TlCu2AsS4 (space group Ama2) (temperature: 300) was studied in r2SCAN, where its largest eigenvalue of κ_lat (r2SCAN, phonon BTE, T = 300 K) equals 0.60 W/(m K), its r2SCAN-BTE orientationally averaged lattice thermal conductivity at 300 K in the isotopically pure limit equals 0.58 W/(m K), its four-phonon scattering rate of heat-carrying phonons normalized to their total rate at 300 K (Boltzmann equation, r2SCAN functional) equals 17.6 %, its r2SCAN BTE mean free path Λ50 at 50% thermal conductivity accumulation at 300 K equals 25.0 nm, its κph,a (300 K, r2SCAN BTE) equals 0.60 W/(m K) and its phonon thermal conductivity along b at 300 K from r²SCAN Boltzmann transport calculations equals 0.60 W/(m K).